| Formula | Symmetry | Case | expt. | Theory | Computed energy gap [eV] |
|---|---|---|---|---|---|
| (100) NiCu3 surface | I4/mmm, tetragonal | d_slab = 8.9 Å | bulk Cu0.75Ni0.25 (alloy, Fm-3m): band gap = 0 eV (metallic, no gap) | PBEsol | 0.00 |